Task: estimate the B2GP-PLYP-D3(BJ)//ωB97X-D3(BJ) result for the gas-phase dissociative ionization e⁻ + CH3CO → CMe⁺ + O + 2 e⁻ (parent molecule: acetyl radical) (remark: not checked against measurements).
Answer: thermochemical threshold energy at 0 K 16.31 eV